Simulation summary

[HSE06] FePtPdNi [R3m], (11-20) surface, 5.3 Å film: calculated band gap = 0.00 eV
[GGA-PBEsol] tetragonal AlCoTi [I4mm, no. 107]: energy of formation = -0.46 eV per atom
[HSE06] Pb5Se2Te3 [Immm], (100) surface, 6.7 Å film (remark: doubtful: the cells may differ in a second way, such as a distortion that only some of them made, so their differences needn't come from the stated change): calculated band gap = 0.82 eV
[HSE06] monoclinic AgPd2Ca2 [C2/m, no. 12]: density of states within about 0.4 eV of the Fermi level = 0.279 states/eV per atom
[GGA-PBEsol] monoclinic CoLaC2 (010) surface [Cc, no. 9], film thickness 8.1 Å: electron affinity = 3.00 eV
[LDA] tetragonal CuBi2O4 (100) surface [I4/mmm, no. 139], film thickness 5.9 Å (remark: doubtful: it includes the strain energy of another functional's geometry): surface energy = 1.14 J/m²
[WC] YRu2Ge2 [I4/mmm], (100) surface, 8.4 Å film: work function = 4.40 eV
[HSE06] tetragonal SnFeCu2S4 (100) surface [I-42m, no. 121], film thickness 8.1 Å (remark: not the ground state): largest spin moment on one atom = 3.608 μB
[r2SCAN+SOC] La2Au2Al [P4/mbm], neutral Au vacancy, 30-atom cell, from the pure elements (remark: doubtful: it includes the strain energy of another functional's geometry): defect formation energy = 1.70 eV
[r2SCAN+SOC] TaNb4Si3 [I4/mcm]: density of states within about 0.4 eV of the Fermi level = 0.507 states/eV per atom
[GGA-PBEsol] monoclinic Ni3CoMo4Ge4 [Pm, no. 6]: volume = 13.2 Å³ per atom
[vdW-DF] tetragonal GaRh2CaGe (100) surface [P4/nmm, no. 129], film thickness 6.2 Å: work function = 3.79 eV